[rev-vdW-DF2] the reaction Mo(CH3)F5* → MoF5* + CH3* on Mo(321) (remark: this method puts whole depositions too far uphill): reaction energy for separately adsorbed reactants and products = -1.62 eV
[rev-vdW-DF2] reaction Ru(cymene)* → Ru(cyclo[C(CH(CH3)2)CHCHC(CH2)CHCH])* + H* on Ru(0001), cymene: p-cymene (remark: this method puts whole depositions too far uphill): reaction energy for separately adsorbed reactants and products = -0.49 eV
[rev-vdW-DF2] the reaction Rh(CH2CHCHCH2)* → Rh* + CH2CHCHCH2* on Rh(211) (remark: this method puts whole depositions too far uphill): reaction energy for separately adsorbed reactants and products = -0.09 eV
[rev-vdW-DF2//r2SCAN+rVV10] methylated amorphous SiO2 with 2.8 Si-CH3/nm² and 1.4 OH/nm² (model of SiOCH), reaction Hhfac → hfac* + H* (by O-H scission, opening one of the surface's Si-O bonds; Hhfac = hexafluoroacetylacetone (enol)), 1.45 nm² cell (remark: not checked against measurements; one patch of a glass that a learned potential made; the slab may have a lower form): energy change of reaction from isolated reactants to adsorbed products = 0.36 eV